Simulation summary

Task: estimate the harmonic transition-state theory on optB88-vdW//rev-vdW-DF2 result for the reaction MoOCl4* → MoOCl3* + Cl* on Si-terminated tetragonal MoSi2(112) precovered with 12.1 O per nm² (1.24 nm² cell) (remark: the same calculation in rev-vdW-DF2 missed its lab check on clean surfaces' barriers; the layer has a lower arrangement that the search missed; the surface itself rearranges; may include a further rebuilding of the surface; any barrier to entering the layer is left out).
Answer: log10 of the reaction probability per collision from the gas (300 °C, if the layer doesn't block it) 0.0